Y3Sc3Ga2N8 [R3m, No. 160] by PET-OMat-S (machine-learned potential) -> bulk modulus 175 GPa